Within ωB97X-D3(BJ), the vapor-phase conversion of RuCl4 to Ru((CH3)3CNH)Cl3 by protonolysis with (CH3)3CNH2 (byproduct HCl) (remark: a ground state's spin is unsure) is found to have a length of the reacting Ru–Cl bond in the first reactant of 2.16 Å, a Mayer bond order of the first reactant's reacting ruthenium–chlorine bond of 1.10 and a Hirshfeld stockholder charge of the first reactant's ruthenium atom of 0.51 e.
Within ωB97M-V/SMD//B3LYP-D4 with 12 explicit outer waters plus a DLPNO-CCSD(T) correction found without them, the aqueous equilibrium [Bi(HSO4)(H2O)7]²⁺ ⇌ [Bi(SO4)(H2O)6]⁺ + H2O + H⁺ (ligand, in any protonation state: sulfate) (remark: the same calculation in ωB97M-V/SMD missed its lab check; the method's mean absolute error on like measurements is 1.9 log units) is found to have a pKa (25 °C) of -4.7.